| crystal | space group | system | functional | result |
|---|---|---|---|---|
| monoclinic Cs2P2S7Y | C2, monoclinic | - | r²SCAN + spin-orbit coupling | SOC-induced valence-band spin splitting 6 meV; magnitude of the conduction-band spin splitting 3 meV |
| monoclinic MnNa2ScSe4 | P2/m, monoclinic | - | HSE | calculated band gap in one spin channel 2.43 eV |
| C26H26Cd2N4O10 | P-1 | - | r²SCAN+rVV10 | average Bader volume per N atom 12.6 Å3; average Bader volume per H atom 5.8 Å3; average Bader volume per Cd atom 15.2 Å3; average Bader volume per C atom 9.2 Å3; average Bader volume per O atom 16.4 Å3 |
| monoclinic AgAsHfO5 | C2/c, monoclinic | - | r²SCAN shifted to the HSE06 gap | long-wavelength limit of the optical refractive index n∞ 1.88; ε∞ 3.55; n(589 nm) 1.92; long-wavelength Δn 0.096; Δn at 589 nm 0.105; reciprocal dispersive power 39 |
| tetragonal Pd9Pt2Zn | P4/mmm, tetragonal | - | r²SCAN | average Bader volume per Pd atom 14.8 Å3; average Bader volume per Pt atom 16.9 Å3; average Bader volume per Zn atom 11.1 Å3 |
| Ce2PdSi3 | P6/mmm | - | r²SCAN | electronic DOS at the Fermi energy 0.66 per eV per atom |
| monoclinic AgO6TeZr | C2/c, monoclinic | - | r²SCAN | zz component of the Te electric-field-gradient tensor in its principal axis system 5.62 ×10²¹ V/m²; (Vxx − Vyy)/Vzz at the Te site 0.07 |
| tetragonal Sb3Sc2Zr | I4/mmm, tetragonal | - | r²SCAN+rVV10 | bulk resistivity times mean free path along the axis where the product is largest 22.6 ×10⁻¹⁶ Ω m² |
| Ag2AlF5 | Cmcm | - | r²SCAN | energy above the convex hull 33 meV/atom; cohesive energy of the solid 4.23 eV/atom; D_calc 5.47 g cm⁻³ |
| tetragonal Ba2O6OsSr | I4/m, tetragonal | Os-189 Moessbauer spectrometry | r²SCAN | Os isomer shift relative to a ¹⁸⁹Ir source -1.08 mm/s |
| cubic BiBr6Cs2Li | Fm-3m, cubic | - | r²SCAN+rVV10 | E(VB) − E(VB−1) 0.16 eV |
| tetragonal AcO7Ta2Tl | P4/mmm, tetragonal | - | HSE | calculated VBM–CBM gap 3.73 eV |